First-principles data

With GGA-PBE, we obtain for Sc2InAlN4 in P2/m (+2.25% uniaxial strain along [001], other dimensions held) a mean distance to the nearest neighbour of 2.219 Å, a shortest distance from Sc to its first shell of neighbours of 2.214 Å and a longest distance from Sc to its first shell of neighbours of 2.349 Å.
With GGA-PBE, we obtain for HfZr3N4 in Cmmm (+1.6% biaxial strain in (010), no Poisson relaxation) a mean distance to the nearest neighbour of 2.281 Å, a shortest distance from Zr to its first shell of neighbours of 2.292 Å and a longest distance from Zr to its first shell of neighbours of 2.367 Å.